Simulation summary

1. Al8Y3La (space group No. 160): DFT (r2SCAN) 5d orbital population per La atom (occupied states) 2.5, normalized first moment of the occupied La 5d projected density of states about E_F -2.04 eV, 4f orbital population per La atom (occupied states) 0.2, normalized first moment of the occupied La 4f projected density of states about E_F -1.36 eV, 4d orbital population per Y atom (occupied states) 2.2, normalized first moment of the occupied Y 4d projected density of states about E_F -1.84 eV
2. La2ZnGa (space group P4/mmm): DFT (r2SCAN) calculated VBM–CBM gap 0.0 eV
3. SnZr3N (space group No. 63): DFT (r2SCAN) ε′(633 nm) 1.1, imaginary part of the relative permittivity at 633 nm 16
4. Am4Cm6O19 (space group No. 8): DFT (r2SCAN) minimum Am–O interatomic distance 2.21 Å, minimum Cm–O interatomic distance 2.26 Å
5. C22H24La2O16 (space group No. 2): r²SCAN+rVV10 2p orbital population per C atom (occupied states) 2.6, occupied C 2p band centre relative to the VBM -4.44 eV, 2p orbital population per O atom (occupied states) 4.7, occupied O 2p band centre relative to the VBM -3.08 eV
6. In2RuMg8 (space group No. 71): DFT (r2SCAN) absolute value of eQV_zz/h at the indium nucleus 120 MHz, maximum indium nuclear quadrupole resonance (NQR) frequency 19.6 MHz
7. Zn2Sr6Ba (space group No. 12): DFT (r2SCAN) minimum Sr–Zn interatomic distance 3.29 Å, minimum Ba–Zn interatomic distance 3.85 Å
8. Bi3ZnTi5 (space group No. 193): DFT (r2SCAN) absolute value of eQV_zz/h at the bismuth nucleus 165 MHz, maximum bismuth nuclear quadrupole resonance (NQR) frequency 27.1 MHz
9. nitryl tetranitratoaurate (Au(NO2)(NO3)4) (space group No. 14): r²SCAN+rVV10 E_f -0.2 eV atom⁻¹
10. InMg5Sr6 (space group No. 65): DFT (r2SCAN) shear elastic modulus 14.2 GPa, elastic modulus (E) 35.0 GPa, Poisson ratio 0.24, volumetric mass density 2.92 g/cm³, bulk modulus of elasticity 22.2 GPa, elastic anisotropy index Aᵁ 2.2
11. Ca3TeO6 (space group R3): DFT (r2SCAN) bulk modulus K 113 GPa
12. TiInAgTe3 (space group No. 11): hybrid DFT (HSE06) calculated VBM–CBM gap 0.2 eV